Crystal; System; Functional; Remark; Result
amorphous indium gallium zinc oxide with an atomic ratio of In:Ga:Zn = 1:2:1; O atom (bonded to 3 Ga and 1 Zn at 1.84 to 2.27 Å), quenched sample no. 3, free of defects; LAK on r2SCAN geometries; "such values missed their lab check; a learned potential made the glass"; ¹⁷O quadrupolar coupling constant C_Q 3.97 MHz
a-InGaZnO₄ (low density, 4.75 g/cc); O atom (bonded to 2 In and 1 Ga at 1.81 to 2.12 Å), quenched sample no. 8, free of defects; r²SCAN; "such values missed their lab check; a learned potential made the glass"; "¹⁷O quadrupolar coupling constant C_Q 4.68 MHz; quadrupole asymmetry parameter η 0.47"
amorphous indium gallium zinc oxide with an atomic ratio of In:Ga:Zn = 10:1:1; O atom (bonded to 3 In at 2.05 to 2.16 Å), quenched sample no. 4, free of defects; HSE06 on r2SCAN geometries; "such values missed their lab check; a learned potential made the glass"; ¹⁷O quadrupolar coupling constant C_Q 4.91 MHz
amorphous In-Zn mixed oxide with a molar In-to-Zn ratio of 1:2; O atom (bonded to 1 In and 3 Zn at 1.99 to 2.33 Å), quenched sample no. 1, free of defects; r2SCAN with semicore states; "such values missed their lab check; a learned potential made the glass"; ¹⁷O quadrupolar coupling constant C_Q -2.49 MHz
amorphous In-Ga-Zn oxide (In:Ga:Zn = 5:1:3); O atom (bonded to 4 In at 2.14 to 2.45 Å), defect-free, quenched sample 4; LAK on r2SCAN geometries; "such values missed their lab check; a learned potential made the glass; the sign means little, as η is near 1"; ¹⁷O quadrupolar coupling constant C_Q -2.25 MHz
amorphous indium gallium zinc oxide with an atomic ratio of In:Ga:Zn = 4:2:3; O atom (bonded to 3 In and 1 Ga at 1.92 to 2.30 Å), quenched sample no. 4, free of defects; r²SCAN; "such values missed their lab check; a learned potential made the glass"; "¹⁷O quadrupolar coupling constant C_Q 2.16 MHz; quadrupole asymmetry parameter η 0.83"
amorphous Ga-Zn oxide (Ga:Zn = 5:1); O atom (bonded to 3 Ga at 1.82 to 1.97 Å) (the higher in coupling of 2 such), defect-free, quenched sample 1; HSE06 on r2SCAN geometries; "such values missed their lab check; a learned potential made the glass"; ¹⁷O quadrupolar coupling constant C_Q 6.57 MHz
amorphous indium gallium zinc oxide with an atomic ratio of In:Ga:Zn = 1:3:2; O atom (bonded to 2 Ga and 1 Zn at 1.82 to 2.05 Å), quenched sample no. 1, free of defects; LAK on r2SCAN geometries; "such values missed their lab check; a learned potential made the glass"; ¹⁷O quadrupolar coupling constant C_Q 4.91 MHz